Q: What does hybrid DFT (HSE06) give for Ba_Hf-Li_i in m-HfO2 (remark: the host may rearrange around Ba_Hf–Li_i(+1); the host may rearrange around Ba_Hf(+1); a lower state of Ba_Hf(+1) may be missing)?
A: The E_b for Fermi level at the host's own trapped hole's level (positive if bound) is -0.26 eV.